Simulation summary

Task: estimate the rev-vdW-DF2 result for CH<sub>3</sub>N(ads) → CH<sub>2</sub>N(ads) + H(ads) on Al-terminated NiAl(100) (remark: not checked against measurements).
Answer: reaction energy (each species adsorbed separately) -0.05 eV